Simulation summary

## amorphous InZnO_x (In/Zn = 1/2), O atom (bonded to 2 In and 2 Zn; 3.06 Å from the defect) at interstitial H (charge -1; as a hydroxyl; nearest metals Zn at 2.2 Å, Zn at 2.4 Å, Zn at 2.5 Å, Zn at 2.5 Å and Zn at 2.6 Å)
LAK on r²SCAN geometries results
remark: such values missed their lab check; a learned potential made the glass; it may ionize in a larger cell; metals trap two of the electrons, and in HSE06 such forms are almost never as stable as charge +1; includes a lasting rearrangement of the glass
oxygen-17 quadrupolar coupling C_Q: -1.89 MHz

## amorphous In-Ga oxide (In:Ga = 1:2), O atom (bonded to 2 Ga; to 1 In and 2 Ga without the defect; 1.37 Å from the defect) at interstitial H (charge -1; as a hydroxyl; nearest metals Ga at 2.4 Å, Ga at 2.4 Å, Ga at 2.5 Å, Ga at 2.7 Å and In at 2.9 Å)
r2SCAN meta-GGA results
remark: such values missed their lab check; a learned potential made the glass; metals trap two of the electrons, and in HSE06 such forms are almost never as stable as charge +1; includes a lasting rearrangement of the glass
oxygen-17 quadrupolar coupling C_Q: -4.42 MHz
ηQ: 0.65

## amorphous In-Ga-Zn oxide (In:Ga:Zn = 1:4:1), O atom (bonded to 3 Ga at 1.84 to 1.95 Å), defect-free, quenched sample 5
r2SCAN meta-GGA results
remark: such values missed their lab check; a learned potential made the glass
oxygen-17 quadrupolar coupling C_Q: 5.84 MHz
ηQ: 0.40

## amorphous GaZnO_x (Ga/Zn = 1/2), O atom (bonded to 1 Ga and 3 Zn at 1.85 to 2.15 Å), defect-free, quenched sample 3
r2SCAN meta-GGA results
remark: such values missed their lab check; a learned potential made the glass
oxygen-17 quadrupolar coupling C_Q: -2.52 MHz
ηQ: 0.63

## amorphous GaZnO_x (Ga/Zn = 2/1), O atom (bonded to 2 Ga and 1 Zn; 2.71 Å from the defect) at interstitial H (charge +1; as a hydroxyl; nearest metals Ga at 2.3 Å, Ga at 2.4 Å, Ga at 2.6 Å, Ga at 3.3 Å and Ga at 3.3 Å)
r2SCAN meta-GGA results
remark: such values missed their lab check; a learned potential made the glass; the sign means little, as η is near 1
oxygen-17 quadrupolar coupling C_Q: -4.08 MHz
ηQ: 0.99

## a-InGaZnO (In:Ga:Zn = 2:3:1), O atom (bonded to 2 In and 1 Ga at 1.86 to 2.14 Å) (the 2nd highest in coupling of 3 such), defect-free, quenched sample 3
HSE06 on r²SCAN geometries results
remark: such values missed their lab check; a learned potential made the glass
oxygen-17 quadrupolar coupling C_Q: 4.66 MHz

## amorphous GaZnO_x (Ga/Zn = 1/1), O atom (bonded to 1 Ga and 2 Zn; 3.55 Å from the defect) at interstitial H (charge +1; as a hydroxyl; nearest metals Ga at 2.4 Å, Zn at 2.6 Å, Ga at 2.7 Å, Zn at 2.9 Å and Ga at 3.1 Å)
LAK on r²SCAN geometries results
remark: such values missed their lab check; a learned potential made the glass
oxygen-17 quadrupolar coupling C_Q: 2.37 MHz

## amorphous GaZnO_x (Ga/Zn = 5/1), O atom (bonded to 2 Ga and 1 Zn; 3.63 Å from the defect) at an O vacancy holding one H (charge +1; as H on metal; the missing O was bonded to 2 Ga and 1 Zn; nearest metals Ga at 1.7 Å, Zn at 2.0 Å, Ga at 2.5 Å, Ga at 2.8 Å and Ga at 3.2 Å)
HSE06 on r²SCAN geometries results
remark: such values missed their lab check; a learned potential made the glass
oxygen-17 quadrupolar coupling C_Q: -4.48 MHz

## In2O3 (amorphous), O atom (bonded to 4 In; 2.88 Å from the defect) at interstitial H (charge +1; as a hydroxyl; nearest metals In at 2.5 Å, In at 2.6 Å, In at 2.7 Å, In at 2.8 Å and In at 3.0 Å)
r2SCAN meta-GGA results
remark: such values missed their lab check; a learned potential made the glass
oxygen-17 quadrupolar coupling C_Q: -1.59 MHz
ηQ: 0.89

## amorphous InGaO_x (In/Ga = 2/1), O atom (bonded to 2 In and 1 Ga; 3.93 Å from the defect) at interstitial H (charge +1; as a hydroxyl; nearest metals In at 2.5 Å, In at 2.5 Å, In at 2.8 Å, In at 3.0 Å and In at 3.1 Å)
HSE06 on r²SCAN geometries results
remark: such values missed their lab check; a learned potential made the glass
oxygen-17 quadrupolar coupling C_Q: 5.91 MHz

## amorphous InZnO_x (In/Zn = 1/1), O atom (bonded to 4 Zn; 3.97 Å from the defect) at an O vacancy with one H 2.3 Å away (charge -1; as H on metal; the missing O was bonded to 1 In and 3 Zn; the metals nearest to the vacant site are In at 1.5 Å, Zn at 1.7 Å, Zn at 1.9 Å, Zn at 2.4 Å and Zn at 3.4 Å)
LAK on r²SCAN geometries results
remark: such values missed their lab check; a learned potential made the glass; it may ionize in a larger cell; metals trap two of the electrons, and in HSE06 such forms are almost never as stable as charge +1
oxygen-17 quadrupolar coupling C_Q: 2.02 MHz

## a-InGaZnO (In:Ga:Zn = 5:1:3), O atom (bonded to 4 In; 3.86 Å from the defect) at interstitial H (charge +1; as a hydroxyl; nearest metals In at 2.5 Å, Ga at 2.5 Å, Zn at 2.9 Å, In at 2.9 Å and In at 3.1 Å)
HSE06 on r²SCAN geometries results
remark: such values missed their lab check; a learned potential made the glass; includes a lasting rearrangement of the glass
oxygen-17 quadrupolar coupling C_Q: 1.20 MHz

## amorphous InZnO_x (In/Zn = 5/1), O atom (bonded to 4 In; 2.93 Å from the defect) at interstitial H (charge -1; as a hydroxyl; nearest metals Zn at 2.5 Å, In at 2.6 Å, In at 2.9 Å, In at 2.9 Å and In at 3.0 Å)
HSE06 on r²SCAN geometries results
remark: such values missed their lab check; a learned potential made the glass; it may ionize in a larger cell; metals trap two of the electrons, and in HSE06 such forms are almost never as stable as charge +1
oxygen-17 quadrupolar coupling C_Q: -2.19 MHz

## a-InGaZnO (In:Ga:Zn = 1:2:1), O atom (bonded to 2 In, 1 Ga and 1 Zn at 1.94 to 2.30 Å), defect-free, quenched sample 8
r2SCAN meta-GGA results
remark: such values missed their lab check; a learned potential made the glass
oxygen-17 quadrupolar coupling C_Q: -1.78 MHz
ηQ: 0.84

## amorphous InGaO_x (In/Ga = 1/5), O atom (bonded to 3 Ga at 1.84 to 1.96 Å), defect-free, quenched sample 8
HSE06 on r²SCAN geometries results
remark: such values missed their lab check; a learned potential made the glass
oxygen-17 quadrupolar coupling C_Q: 6.37 MHz

## amorphous In-Zn oxide (In:Zn = 2:1), O atom (bonded to 4 In; 2.93 Å from the defect) at an O vacancy (charge 0; the missing O was bonded to 3 In and 1 Zn; nearest metals In at 1.7 Å, In at 2.2 Å, Zn at 2.3 Å, In at 2.7 Å and Zn at 3.4 Å)
LAK on r²SCAN geometries results
remark: such values missed their lab check; a learned potential made the glass; it may ionize in a larger cell
oxygen-17 quadrupolar coupling C_Q: 2.98 MHz

## amorphous In-Zn oxide (In:Zn = 1:5), O atom (bonded to 4 Zn at 1.90 to 2.06 Å), defect-free, quenched sample 6
HSE06 on r²SCAN geometries results
remark: such values missed their lab check; a learned potential made the glass
oxygen-17 quadrupolar coupling C_Q: -2.68 MHz

## a-InGaZnO (In:Ga:Zn = 2:1:3), O atom (bonded to 1 In and 3 Zn at 1.90 to 2.11 Å), defect-free, quenched sample 6
r2SCAN meta-GGA results
remark: such values missed their lab check; a learned potential made the glass
oxygen-17 quadrupolar coupling C_Q: -2.97 MHz
ηQ: 0.43

## Ga2O3 (amorphous), O atom (bonded to 3 Ga at 1.88 to 1.91 Å), defect-free, quenched sample 5
r2SCAN meta-GGA results
remark: such values missed their lab check; a learned potential made the glass
oxygen-17 quadrupolar coupling C_Q: 4.61 MHz
ηQ: 0.76

## a-InGaZnO (In:Ga:Zn = 3:2:1), O atom (bonded to 2 In and 2 Ga; to 1 In and 2 Ga without the defect; 2.56 Å from the defect) at an O vacancy holding one H (charge -1; as H on metal; the missing O was bonded to 1 In, 1 Ga and 1 Zn; nearest metals In at 1.9 Å, Ga at 2.0 Å, Zn at 2.4 Å, In at 2.5 Å and Ga at 3.0 Å)
r2SCAN meta-GGA results
remark: such values missed their lab check; a learned potential made the glass; it may ionize in a larger cell; metals trap two of the electrons, and in HSE06 such forms are almost never as stable as charge +1; includes a lasting rearrangement of the glass
oxygen-17 quadrupolar coupling C_Q: 1.54 MHz
ηQ: 0.81

## a-InGaZnO (In:Ga:Zn = 3:1:1), O atom (bonded to 3 In and 1 Ga at 2.02 to 2.58 Å), defect-free, quenched sample 8
r2SCAN meta-GGA results
remark: such values missed their lab check; a learned potential made the glass
oxygen-17 quadrupolar coupling C_Q: 4.02 MHz
ηQ: 0.50

## a-InGaZnO (In:Ga:Zn = 1:3:6), O atom (bonded to 4 Zn; 3.49 Å from the defect) at an O vacancy holding one H (charge -1; as H on metal; the missing O was bonded to 1 Ga and 3 Zn; nearest metals Zn at 1.5 Å, Ga at 1.7 Å, Zn at 2.0 Å, Zn at 2.3 Å and Ga at 3.4 Å)
r2SCAN meta-GGA results
remark: such values missed their lab check; a learned potential made the glass; metals trap two of the electrons, and in HSE06 such forms are almost never as stable as charge +1
oxygen-17 quadrupolar coupling C_Q: 1.93 MHz
ηQ: 0.16

## InGaZnO4 (amorphous), O atom (bonded to 2 In and 1 Zn; 3.66 Å from the defect) at an O vacancy with one H 2.3 Å away (charge -1; as H on metal; the missing O was bonded to 3 In and 1 Ga; the metals nearest to the vacant site are In at 1.9 Å, In at 1.9 Å, Ga at 2.1 Å, In at 2.6 Å and Ga at 3.6 Å)
r2SCAN meta-GGA results
remark: such values missed their lab check; a learned potential made the glass; it may ionize in a larger cell; metals trap two of the electrons, and in HSE06 such forms are almost never as stable as charge +1
oxygen-17 quadrupolar coupling C_Q: 3.77 MHz
ηQ: 0.86

## amorphous InGaO_x (In/Ga = 3/1), O atom (bonded to 3 In and 1 Ga; to 2 In and 2 Ga without the defect; 3.52 Å from the defect) at an O vacancy (charge +2; the missing O was bonded to 2 In and 2 Ga; nearest metals Ga at 2.3 Å, In at 2.3 Å, Ga at 2.4 Å, In at 2.6 Å and Ga at 3.4 Å)
r2SCAN meta-GGA results
remark: such values missed their lab check; a learned potential made the glass; includes a lasting rearrangement of the glass; the sign means little, as η is near 1
oxygen-17 quadrupolar coupling C_Q: -2.54 MHz
ηQ: 0.98